Calculated properties

r²SCAN+U+rVV10 gives Mn2CdBr6 (space group P-31m) a calculated lowest direct bandgap of 3.41 eV. r²SCAN+rVV10 with HSE06 band edges gives V_In in InRbCs2P2 (space group Ibam) (growth conditions most conducive to defect formation) a ΔEf(q = +3) with the Fermi energy at the VBM of 0.54 eV, a ΔEf(q = +2) with the Fermi energy at the VBM of 0.66 eV, a ΔEf(q = +1) with the Fermi energy at the VBM of 1.21 eV, a ΔEf(q = -1) with the Fermi energy at the VBM of 3.91 eV, a ΔEf(q = -2) with the Fermi energy at the VBM of 4.88 eV and a ΔEf(q = -3) with the Fermi energy at the VBM of 6.30 eV. r²SCAN+U gives a random alloy of SrV0.75Ge0.25O3 (space group Pm-3m) a ΔE_mix of -14.7 meV/atom, a symmetric Margules parameter W of -0.391 eV per shared site, a total spin moment per atom of 0.15 μB/atom, a calculated density of 5.61 g/cm^3 and an excess volume relative to Vegard's law of 0.9 %. r²SCAN gives the (10-11) surface of MoAl5 (space group R-3c) (ending in Al over Al, Al and Mo) a work function φ of 4.2 eV.